Computed values

HSE run on zinc-blende GaAs (F-43m), Cd on the Ga site, q = -1 finished: interatomic separation r(Cd-As) for the 4 As atoms closest to Cd = 2.57 angstrom, spring constant along the Cd–As axis for each of the 4 nearest As atoms = 5.7 eV/Å²